Simulation summary

Crystal & Space group & System & Method & Result \\
\hline
Zr6In2N & Fm-3m & (211) surface & r2SCAN & surface energy σ 1.72 J/m^2 \\
Mn$_{3}$CoSi$_{4}$ & R3, no. 146 & compare: elements & LDA & volume in the local-density approximation 10.69 Å3/atom; formation energy in the local density approximation -0.567 eV/atom; largest magnetic moment on any atom from DFT-LDA 0.17 μB \\